Calculated properties

At the r²SCAN level, tetragonal NbMnSi [P4/nmm] shows an Im ε_inter at ħω = 0.5 eV of 49, an Im ε_inter at ħω = 0.75 eV of 46, an Im ε_inter at ħω = 1 eV of 41, an Im ε_inter at ħω = 1.25 eV of 30, an Im ε_inter at ħω = 1.5 eV of 26 and an Im ε_inter at ħω = 2 eV of 23.
According to r²SCAN, hexagonal ScRh6Sb4 [P-6m2] has an Im ε_inter at ħω = 0.5 eV of 33, an Im ε_inter at ħω = 0.75 eV of 32, an Im ε_inter at ħω = 1 eV of 23, an Im ε_inter at ħω = 1.25 eV of 21, an Im ε_inter at ħω = 1.5 eV of 23 and an Im ε_inter at ħω = 2 eV of 20.